Formula & Space group & Case & Functional & Remark & Result & experiment \\
\hline
LaNiP (lanthanum nickel phosphide) & P6$_3$/mmc, #194 & Se-on-P substitution (SeP), 1 in every 12 substituted & PBEsol & - & density of states within about 0.4 eV of the Fermi level 0.591 states/eV per atom & - \\
Ba$_2$NF & R-3m, #166 & - & r2SCAN & - & formation energy -1.97 eV/atom & - \\
Ga$_2$TeSe & Pnma, #62 & atomically thin sheet, thickness of 2 layers & PBEsol+D3 & doubtful: the result may have an error that comes from the set-up or the analysis & electron effective mass 0.20 m_e & - \\
Cs4KH5 & R-3m & - & LDA & - & calculated band gap 1.85 eV & - \\
LaBr2 & R3m & sheet, 4 layers & vdW-DF-C09 & - & density of states within about 0.2 eV of the Fermi level 1.417 states/eV per atom & - \\
MgAu$_8$Ga$_2$ intermetallic & P-1, #2 & - & MS-B86bl & doubtful & density of states within about 0.4 eV of the Fermi level 0.250 states/eV per atom & - \\
Pd$_2$Ge (palladium germanide) & P31m, #157 & Pb-on-Ge substitution (PbGe) (site 1 of 2), 1 in every 9 substituted & HSE06 & - & substitution energy 1.67 eV & - \\
Li$_3$ZnSc$_8$Ni$_4$ intermetallic & I4/mmm, #139 & - & PET-OMat-S (machine-learned potential) & - & volume 18.2 Å³/atom & - \\
PuRuB$_4$ (plutonium ruthenium boride) & Cmmm, #65 & - & HSE06 & not the ground state & magnetic moment 0.84 μB/atom & - \\
In4Al3P7 & R3m & C substituting for P (site 4 of 7), 1 in 21 & AM05 & - & calculated widest gap near the Fermi level 0.940 eV; calculated gap between filled and empty levels 0.000 eV & - \\
cubic antiperovskite Ca$_3$SnO & - & Ge-on-Sn substitution (GeSn), 1 in every 8 substituted & r2SCAN & - & lattice constant a 4.805 Å; mean distance from the doped site to its 12 nearest neighbours 3.367 Å; change in volume per atom -0.856 % & - \\
Li$_2$CdSiO$_4$ & Pmn2$_1$, #31 & - & r2SCAN & - & lattice constant a 6.527 Å; lattice constant b 5.313 Å; lattice constant c 5.043 Å & - \\
TaRh6Pt5 & Cmmm & - & PBEsol & - & formation energy -0.26 eV/atom & - \\
GdCo$_4$B (gadolinium cobalt boride) & P6/mmm, #191 & neutral Co vacancy (VCo) (6-fold site), 36-atom host supercell & PBEsol+DMFT & - & largest lasting moment of a d shell in the paramagnet 0.980 μB; largest instantaneous moment of a d shell 1.644 μB & - \\
PtPdAgB & R3m & (11-20) surface, 7.7 Å film & r2SCAN+SOC & - & density of states within about 0.2 eV of the Fermi level 0.296 states/eV per atom & - \\
Sc$_5$Sb$_4$Se & I4/m, #87 & - & BEEF-vdW & - & density of states within about 0.4 eV of the Fermi level 0.360 states/eV per atom & - \\
scheelite-type BaMoO4 & I41/a & Ga substituting for Mo, 12.5% Ga & HSE06 & - & calculated widest gap near the Fermi level 2.814 eV; calculated gap between filled and empty levels 0.820 eV; net spin moment of the cell 3 μB; largest spin moment on one atom 0.652 μB & undoped BaMoO4 (scheelite, I41/a): optical gap = 4.5 eV (powder, ball-milled 5 h at 500 rpm, crystallite size 24 nm, UV-Vis absorption) \\
NbAu2 & I4/mmm & neutral Nb-on-Au antisite, 27-atom cell, Nb-rich & LDA & doubtful: it includes the strain energy of another functional's geometry & formation energy -0.15 eV & - \\
Y$_3$ScO$_6$ (yttrium scandium oxide) & R-3, #148 & vanadium-on-Y substitution, 1 in every 12 substituted & r2SCAN & - & net spin moment of the cell 2 μB; largest spin moment on one atom 1.667 μB & - \\
NaICl2 & P63/mmc & - & HSE06 & - & calculated widest gap near the Fermi level 2.640 eV; calculated gap between filled and empty levels 2.640 eV & - \\
AuAg4In & C2/m & (100) surface, 8.7 Å film & HSE06 & doubtful: the k-mesh, or the interpolation on it, may be too coarse & work function 4.18 eV & - \\
6H-BaRuO$_3$ & - & K-on-Ba substitution (KBa) (site 1 of 2), 1 in every 6 substituted & r2SCAN+rVV10 & - & density of states within about 0.4 eV of the Fermi level 0.637 states/eV per atom & - \\
ZnSnO$_3$ (zinc tin oxide) & Pnc2, #30 & (010) surface, t$_{film}$ = 11.7 Å & r2SCAN & - & ionization potential 6.11 eV & - \\
Ni$_3$CuAl$_2$ intermetallic & P4/mmm, #123 & (110) surface, t$_{film}$ = 4.1 Å & HISS & - & density of states within about 0.2 eV of the Fermi level 0.368 states/eV per atom & - \\
PbNbF$_6$ (lead niobium fluoride) & Fm-3m, #225 & - & BEEF-vdW & - & density of states within about 0.4 eV of the Fermi level 1.027 states/eV per atom & - \\
Pu3Ga & Pm-3m & (311) surface, 6.7 Å film & PBEsol & not the ground state & mean distance to the nearest neighbour 3.019 Å; distance between the film's outermost nuclei 5.453 Å; shortest distance between two atoms 2.991 Å & - \\
Pd$_2$Cu$_7$AlSn$_2$ intermetallic & Imm2, #44 & - & PBEsol & - & mean distance from Al to its 12 nearest neighbours 2.606 Å & - \\
MgPb$_2$SSe$_2$ & P3m1, #156 & (11-20) surface, t$_{film}$ = 6.1 Å & HSE06 & - & calculated smallest direct gap 1.539 eV & - \\
Ta$_4$N$_5$ (tantalum nitride) & I4/m, #87 & - & EV93 & - & density of states within about 0.2 eV of the Fermi level 0.170 states/eV per atom & - \\
PdNiAgIn$_2$ intermetallic & P3m1, #156 & - & r2SCAN & - & lattice constant a 4.425 Å; lattice constant c 10.82 Å & - \\
PdCuAu$_6$ intermetallic & I4/mmm, #139 & - & PBEsol & doubtful: it relaxed to a cell whose proportions differ from the given one's by over 8% & volume 16.0 Å³/atom & - \\
monoclinic Sr3SeTeS & C2/m, no. 12 & - & PBEsol & doubtful: it relaxed to a cell whose proportions differ from the given one's by over 8% & formation energy -1.97 eV/atom & - \\